Computed values

HfO2 in the tetragonal P42/nmc phase with 6.25% silicon and 6.25% titanium substitution on the cation sublattice, fully relaxed Hf28Si2Ti2O64 supercell, one special quasi-random structure by LDA (remark: the same calculation in r2SCAN+rVV10 missed its lab check; the tetragonal cell is distorted, and is tetragonal only on average; the cell is held, and may deform if free) → average low-frequency dielectric constant at constant strain 52.1, minimum principal static dielectric constant (clamped, constant strain) 20.0, intermediate principal clamped static permittivity ε^S 56.8, highest principal static k value at fixed strain 79.4
P21/c ZrO2 with 3.12% of the cations replaced by Si and 3.12% by Ti, fully relaxed Zr30SiTiO64 supercell, one special quasi-random structure by HSE06 → average low-frequency dielectric constant at constant strain 19.7, minimum principal static dielectric constant (clamped, constant strain) 16.6, intermediate principal clamped static permittivity ε^S 20.3, highest principal static k value at fixed strain 22.3
ZrO2 in the tetragonal P42/nmc phase with 6.25% barium and 12.5% niobium substitution on the cation sublattice, fully relaxed Zr26Nb4Ba2O64 supercell, one special quasi-random structure by r2SCAN+rVV10 (remark: this method missed its lab check; the tetragonal cell is distorted, and is tetragonal only on average; the cell is held, and may deform if free) → average low-frequency dielectric constant at constant strain 36.8, minimum principal static dielectric constant (clamped, constant strain) 20.1, intermediate principal clamped static permittivity ε^S 40.0, highest principal static k value at fixed strain 50.3
monoclinic Hf0.5Zr0.5O2 of space group P21/c doped with Ga at a 3.12% cation-site fraction and F at a 1.56% anion-site fraction, fully relaxed Zr16Hf15GaO63F supercell, one special quasi-random structure by r2SCAN+rVV10 → average low-frequency dielectric constant at constant strain 18.3, minimum principal static dielectric constant (clamped, constant strain) 15.1, intermediate principal clamped static permittivity ε^S 19.3, highest principal static k value at fixed strain 20.5